Simulation summary

Crystal  Space group  Theory  Result  experiment
La3Al11  Immm  PBE  density 4.00 g/cm³; energy above competing phases -8 meV/atom; cohesive energy 4.00 eV/atom; states at Fermi level 0.29 per eV per atom  -
tetragonal Rh₂MgO₆  No. 136  r2SCAN  density 5.79 g/cm³; cohesive energy 4.49 eV/atom; states at Fermi level 0.352 per eV per atom  -
tetragonal FeK₂F₅  No. 123  r2SCAN+U  density 2.75 g/cm³; energy above competing phases 40 meV/atom  FeK2F5 (orthorhombic, Pn2_1a, Pna21): density = 3.16 g/cm³ (measured density)
CuSe2O5  C2/c  r2SCAN  density 3.98 g/cm³; energy above competing phases 24 meV/atom; cohesive energy 3.64 eV/atom  -
cubic AlGaPd  No. 216  r2SCAN  density 6.56 g/cm³; energy above competing phases 75 meV/atom; cohesive energy 4.05 eV/atom; states at Fermi level 0.35 per eV per atom  -
AlPS4  P222  r2SCAN  density 1.88 g/cm³; energy above competing phases 13 meV/atom; cohesive energy 3.82 eV/atom  -
tetragonal Fe₉Ti₃Si₄  No. 123  r2SCAN  density 7.10 g/cm³; energy above competing phases 36 meV/atom; cohesive energy 5.08 eV/atom; states at Fermi level 0.33 per eV per atom  -
Ta5O7  I-4m2  r2SCAN  density 11.62 g/cm³; energy above competing phases 81 meV/atom; cohesive energy 7.43 eV/atom; states at Fermi level 0.17 per eV per atom  -